Calculations on the surface step with line direction [11̄2] on the (110) plane of cubic rhodium in #225 (no reconstruction, monolayer-high, from the (13 11 1̄) vicinal surface with 13.1 Å wide terraces) with PBEsol (remark: the same calculation in r2SCAN+rVV10 missed its lab check; not converged with the slab's thickness or the k-mesh) yield a step energy per repeat unit along the edge of 288 meV and an E_step per unit length of 62.2 meV/Å.

Calculations on the step along [1-210] (that of faces tilted towards (10-10)) on the (10-11) surface of Co in P63/mmc (unreconstructed, terrace ending in a close pair of planes, one layer high, from the vicinal (20-21) surface with terraces 8.0 Å wide, lowest-energy edge termination in PBEsol, whose least coordinated atom is Co with 8 neighbours) with PBEsol (remark: the same calculation in r2SCAN+rVV10 missed its lab check; depends on the convention for the terraces' area, here their perpendicular projection) yield a step energy per repeat unit along the edge of 103 meV and an E_step per unit length of 42.0 meV/Å.